IO4Rb (I41/a, tetragonal), (001) slab, 6.5 Å slab; SCAN; electron affinity χ: 4.50 eV
Cd3SSe2 (P63mc), (10-10) surface, 3.7 Å film; DFT (LDA); electron affinity χ: 4.12 eV
InN3Sc2 (Pmmn, orthorhombic), (001) slab, 9.6 Å slab; r²SCAN+D3(BJ)+SOC; electron affinity χ: 4.51 eV
MnPt3O8 (R-3m), sheet, 2 layers; GAM (remark: not the ground state); electron affinity χ: 6.01 eV
Br3InSn (R3c, rhombohedral), (11-20) slab, 8.0 Å slab; DFT-r2SCAN; electron affinity χ: 3.26 eV
CdHg2S3 (Imm2, orthorhombic), (100) slab, 4.1 Å slab; DFT-PBEsol; electron affinity χ: 4.19 eV
Sc2S2Se (Immm), (100) surface, 14.9 Å film; DFT-r2SCAN; electron affinity χ: 3.90 eV
NbO5Ta (P21/m, monoclinic), (010) slab, 7.7 Å slab; DFT-r2SCAN; electron affinity χ: 3.88 eV
N5Sc4Y (I4/m, tetragonal), (100) slab, 14.4 Å slab; DFT-r2SCAN; electron affinity χ: 2.96 eV
HfSiO4 (I41/amd), (110) surface, 7.0 Å film; DFT-PBEsol; electron affinity χ: 3.56 eV
BiNa3Sb2Sr3 (P-62m, hexagonal), (10-10) slab, 7.1 Å slab; DFT-PBEsol; electron affinity χ: 2.75 eV
BiLuO3 (R3c, rhombohedral), (11-20) slab, 8.8 Å slab; DFT-HSE06; electron affinity χ: 2.98 eV